Fm-3m DyH2(111) on P63mc AlN(10-10) was studied in r2SCAN+rVV10 with HSE06 band edges (remark: this method failed a lab check: a barrier's change between two metals on one substrate; 4f levels left out), where its Schottky barrier to the conduction band equals 1.73 eV and its Schottky barrier to the valence band equals 3.91 eV.